Computed values

| Compound | Case | Functional | Remark | Result |
|---|---|---|---|---|
| a Si dangling bond (backed by two O and one Si) near the interface of SiO2 on Si0.75Ge0.25(110) strained to Si | 1.4 Å into the amorphous SiO2 from interface 1 | HISS | one site in one model; one charge is only metastable; the same calculation in HSE06 missed its lab check | Fermi level position above the Si0.75Ge0.25 VBM where the stable charge state changes between 0 and -1 1.60 eV |
| extra hydrogen atom in an interstitial position near the boundary between HfO2/SiO2 and the (001) face of Si0.75Ge0.25 strained to match silicon | 1.6 Å into the amorphous SiO2 from interface 1, the upper (001) face of Si0.75Ge0.25 against SiO2, bonded to 1 O at charge +1, bonded to 1 Si at charge -1 | TASK | one site in one model; one charge is only metastable; a lower state of another sort isn't counted; the same calculation in HSE06 missed its lab check | Fermi level position above the Si0.75Ge0.25 VBM where the stable charge state changes between 0 and -1 -1.81 eV |
| V_Si near the interface of a pseudomorphic Si0.75Ge0.25 epilayer on Si(001) | 4.8 Å deep in Si0.75Ge0.25, measured from interface 1, 4-fold coordinated by Si | TASK | one site in one model; one charge is only metastable; the defect moves or rebonds away from this site; includes a wider rearrangement of the stack; the same calculation in HSE06 missed its lab check | Fermi level position above the Si0.75Ge0.25 VBM where the stable charge state changes between +2 and 0 -0.31 eV; Fermi level position above the Si0.75Ge0.25 VBM where the stable charge state changes between +1 and 0 -0.34 eV |